Task: estimate the DFT-PBE result for rhombohedral BiSbSnZn (R3m).
Answer: density 7.557 g/cm³, mean distance to the nearest neighbour 2.951 Å, lattice constant a 4.410 Å, lattice constant c 20.15 Å and mean distance from the Zn site to its 7 nearest neighbours 2.943 Å

Q: What does DFT-PBEsol give for monoclinic N8Si5Zr (Pm) (at the lattice parameters of GeSi5N8) (remark: doubtful)?
A: The electron effective mass is 1.03 electron masses.

Task: estimate the DFT (LDA) result for orthorhombic ordered Cd0.5Zn0.5Se0.5Te0.5 (Pmm2).
Answer: longest distance from Se to its first shell of neighbours 2.605 Å

Task: estimate the PET-OMAD-S (machine-learned potential) result for HfWO5 (I4mm) (at 4 GPa).
Answer: volume 18.6 Å³ per atom

Task: estimate the DFT-PBE result for tetragonal ordered Ga0.75Al0.25 (I4/mmm) (8 GPa).
Answer: volume 16.4 Å³ per atom

Q: What does DFT-PBEsol give for orthorhombic CoFe2Pt (Cmcm)?
A: The density is 12.45 g/cm³, the mean distance to the nearest neighbour is 2.430 Å, the lattice constant a is 5.695 Å, the lattice constant b is 8.412 Å, the lattice constant c is 4.073 Å and the mean distance from the Pt site to its 14 nearest neighbours is 2.697 Å.

Task: estimate the SCAN result for RePt3SSe7 (P3m1).
Answer: density of states within about 0.4 eV of the Fermi level 0.336 states/eV per atom

Q: What does DFT-PBEsol give for orthorhombic HfLi2PbSe4 (Pmm2) (1 GPa)?
A: The lattice constant a is 3.863 Å, the lattice constant b is 5.399 Å, the lattice constant c is 8.524 Å, the density is 6.683 g/cm³, the mean distance to the nearest neighbour is 2.685 Å and the shortest distance from Se to its first shell of neighbours is 2.620 Å.

Task: estimate the HSE06@PBE result for orthorhombic CdO6WZn2 (Imm2).
Answer: computed smallest direct gap 3.010 eV

Task: estimate the DFT-PBE result for hexagonal C2NbSi (P63mc) (remark: doubtful: it includes the strain energy of another functional's geometry).
Answer: formation energy 0.10 eV per atom

Task: estimate the optB88-vdW result for orthorhombic Ag2AuCo (Pmm2).
Answer: formation energy 0.28 eV per atom

Task: estimate the DFT-PBE result for trigonal ordered Sn0.5Ge0.25Si0.25 (P3m1) (4.5 GPa).
Answer: lowest optical phonon at the zone centre (negative if imaginary) 33.81 cm⁻¹

Task: estimate the PBE0 result for Al6AsSb5 (Cm).
Answer: computed smallest direct gap 2.201 eV

Task: estimate the DFT-PBEsol result for Hf2AuAl3 (R-3m) (-1.2% biaxial strain in the (11-20) plane).
Answer: computed band gap 0.00 eV

Task: estimate the PET-OMat-S (machine-learned potential) result for LiAgB2Si2 (P-3m1).
Answer: lowest optical phonon at the zone centre (negative if imaginary) -66.87 cm⁻¹

Task: estimate the DFT-PBE result for Cd2SeTe (P3m1) (+2.4% biaxial strain in the (0001) plane) (remark: doubtful: the gap is so narrow that the bands may be inverted).
Answer: hole mass (harmonic mean over directions) 0.123 m_e

Q: What does LDA (VWN) give for rhombohedral AlN2Nb (R-3m)?
A: The density of states within about 0.2 eV of the Fermi level is 0.226 states/eV per atom and the mean Fermi velocity is 4.596 10⁵ m/s.

Task: estimate the SevenNet-0 (machine-learned potential) result for InGaAlP3 (Cm).
Answer: volume 22.5 Å³ per atom

Task: estimate the LAK result for monoclinic FeNi3 (C2/m).
Answer: magnetic moment 1.29 μB per atom
As measured, FeNi3 (Cu3Au type, Pm-3m) has a saturation moment per atom of 1.2 μB (0 K, ordered state).

Q: What does PET-OMat-S (machine-learned potential) give for orthorhombic Co2Fe3Ni (Cmmm)?
A: The bulk modulus is 171 GPa.

Task: estimate the DFT-PBEsol result for Zn2AsI (R3m) (remark: doubtful: the gap is so narrow that the bands may be inverted).
Answer: hole mass (harmonic mean over directions) 0.119 m_e

Q: What does DFT (r2SCAN) give for trigonal ordered HfSe0.5Te1.5 (P3m1) (at the lattice parameters of Mo2SeTe3)?
A: The density of states within about 0.2 eV of the Fermi level is 0.682 states/eV per atom.

Task: estimate the PBE+U result for hexagonal ordered Ba0.25Sr0.75MnO3 (P-6m2).
Answer: lattice constant a 5.567 Å and lattice constant c 9.275 Å

Task: estimate the PET-OMat-S (machine-learned potential) result for In4P3As (Cm).
Answer: shear modulus (Hill average) 29.84 GPa, Young's modulus (Hill average) 75.80 GPa, Poisson's ratio (Hill average) 0.270, Vickers hardness (empirical estimate) 4.505 GPa, longitudinal speed of sound in a polycrystal 4.451 km/s and transverse speed of sound in a polycrystal 2.497 km/s

Task: estimate the PET-OMat-S (machine-learned potential) result for trigonal Ag5Au4Sb3 (P3m1).
Answer: volume 20.2 Å³ per atom

Q: What does DFT (LDA) give for MnFe2Al (I4/mmm)?
A: The largest spin moment on one atom is 1.977 μB.

Task: estimate the DFT-PBEsol result for trigonal Al2C2Cr3Ti (P3m1).
Answer: lattice constant a 2.866 Å, lattice constant c 12.82 Å, density 5.131 g/cm³, mean distance to the nearest neighbour 2.136 Å, shortest distance from C to its first shell of neighbours 1.944 Å and longest distance from C to its first shell of neighbours 2.060 Å

Q: What does PET-OMAD-S (machine-learned potential) give for rhombohedral C2NbV (R3m)?
A: The bulk modulus is 204 GPa.

Q: What does DFT (LDA) give for hexagonal Hf5Sc (P-62m) (4 GPa)?
A: The density of states within about 0.2 eV of the Fermi level is 0.641 states/eV per atom.

Task: estimate the DFT (LDA) result for trigonal NbS4Se4W3 (P3m1) (remark: doubtful: it includes the strain energy of another functional's geometry).
Answer: formation energy -0.84 eV per atom

Q: What does DFT-PBE give for orthorhombic ordered Sc0.8In0.2N (Immm) (ε_biax = -0.8% in the (010) plane)?
A: The electron effective mass is 0.31 electron masses.

Q: What does PET-OMat-S (machine-learned potential) give for tetragonal FeGa2S4 (P-42m) (remark: not the ground state)?
A: The lowest optical phonon at the zone centre (negative if imaginary) is 94.89 cm⁻¹.